Computed values

Calculations on the gas-phase dissociative electron attachment e⁻ + La(NEtMe)2(OH) → La(NEtMe)(OH) + NEtMe⁻ with ωB97M-V//ωB97X-D3(BJ) (remark: not checked against measurements) yield a thermochemical reaction threshold ΔE(0 K) of 2.87 eV.

With DD-RSH-CAM, we obtain for Na incorporated on the Al sublattice (NaAl) in ordered AlSb0.125As0.875 in F-43m (an ordered alloy, on the 16e site with 4 As neighbours at a mean 2.48 Å) (remark: a further charge may be stable) a most positive stable charge state of 0.00 e and a minimum stable charge state of -2 e.

Calculations on the reaction AlH(N(CH3)3)* → AlH* + N(CH3)3* on Al-terminated D023-ZrAl3(110) with optB88-vdW//rev-vdW-DF2 (remark: the same calculation in rev-vdW-DF2 missed its lab check) yield a reaction barrier measured from the adsorbed reactant of 0.62 eV.

Calculations on the gas-phase reaction Re(CO)4 → Re(CO)3 + CO with a collision-limit estimate on CCSD(T)//PBE0-D3(BJ) (remark: not checked against measurements; the program warned about an electronic state) yield a common logarithm of an upper bound on the high-pressure-limit rate constant in s⁻¹ at 200 °C of -2.8, a common logarithm of an upper bound on the high-pressure-limit rate constant in s⁻¹ at 300 °C of 0.9 and a common logarithm of an upper bound on the high-pressure-limit rate constant in s⁻¹ at 400 °C of 3.5.

With LAK on r2SCAN geometries, we obtain for an O atom (bonded to 3 In; 1.83 Å from the defect) at interstitial H (charge +1; as a hydroxyl; nearest metals In at 2.5 Å, In at 2.6 Å, In at 2.7 Å, In at 2.8 Å and In at 3.0 Å) in amorphous In2O3 (remark: such values missed their lab check; a learned potential made the glass) a ¹⁷O C_Q of 3.34 MHz.

Calculations on the reaction Al(acac)(CH3)* → Al(CH3)* + acac* on Al-terminated Ni2Al3(10-11) (acac: acetylacetonate) with harmonic transition-state theory on r2SCAN+rVV10//rev-vdW-DF2 (remark: the same calculation in rev-vdW-DF2 missed its lab check on barriers; the barrier may be too low, as DFT didn't follow the whole path; DFT didn't follow the whole path) yield a log10 of the rate constant of the forward reaction in s⁻¹ at 200 °C of 2.0, a log10 of the rate constant of the forward reaction in s⁻¹ at 300 °C of 4.1, a log10 of the rate constant of the forward reaction in s⁻¹ at 400 °C of 5.5 and a log10(k_rev/s⁻¹) at 300 °C, per site at unit coverages of 5.0.

Calculations on Al substituting for Sc at the coincidence interface of Al3Sc(111) with N-terminated wurtzite AlN(000-1) (substituting on the most open Sc site, one antisite atom per 1.16 nm², matched at 4:13 surface cells, rotated by 13.9°, AlN strained by 3.2% and 3.2%) with DFT (r2SCAN) (remark: not checked against measurements; an idealized interface, with no sites tried inside the AlN) yield a ΔE_seg from a substitutional site in bulk Al3Sc (negative = attractive) of -0.61 eV.

With DFT (r2SCAN), we obtain for Ar in an interstitial position (Ar(i)) in TaC (tantalum carbide) in Fm-3m (another low site, Ar takes a site of C and pushes that atom out, Ar next to 6 Ta and 6 C, host C displaced off the lattice sites, 0.40 Å from the nearest ideal C site) (remark: not checked against measurements; the small cell strains the interstitial, raising its energy) a site energy relative to the r2SCAN minimum, Ar surrounded by 6 C and 6 Ta with displaced host C, ZPE-uncorrected of 0.10 eV.

With r2SCAN ΔSCF, we obtain for a Si–C defect pair (SiB–CB) in h-boron nitride in P63/mmc (at the measured lattice, charge 0, atom: N with 1 C at 1.33 Å, 1 B at 1.47 Å and 1 Si at 1.82 Å, 1.3 Å from the defect) (remark: such values missed their lab check) a ΔEB(N 1s) relative to the perfect crystal of 0.65 eV, an initial-state contribution to the N 1s core-level shift relative to the perfect crystal of 0.93 eV and a final-state contribution to the N 1s core-level shift relative to the perfect crystal of -0.28 eV.

With DFT (r2SCAN), we obtain for an As vacancy with added NH near the interface of Al2O3 on As-terminated In0.5Ga0.5As(001) (1.1 Å into the In0.5Ga0.5As from interface 1, the upper As-terminated (001) face of In0.5Ga0.5As against Al2O3) (remark: one site in one model; shallow levels aren't counted) a lowest-energy charge state over the entire In0.5Ga0.5As bandgap of 1 e.

With ωB97M-V//ωB97X-D3(BJ), we obtain for gaseous Rh(CH3S)F5 (remark: spin-contaminated; a ground state's spin is unsure; a species has a lower, rearranged form) an energy of the quartet relative to the doublet of 1.8 kJ/mol.

With PBEsol ΔSCF on r2SCAN+rVV10 geometries, we obtain for a C atom (bonded to H and 2 C; one of 3 alike) of intact adsorbed pyridine on Si0.5Ge0.5(100)(2×1) surface with one chlorine atom bonded to each end of every dimer (coverage 0.82 per nm²) (remark: not checked against measurements; one random arrangement of the alloy; a bond of the surface opens; less sure, as electrons probably drifted into a level that the hole pulls down) a core-level C 1s binding-energy shift relative to C bonded to H and 2 C in gaseous pyridine, a mean over 3 such atoms of 0.37 eV.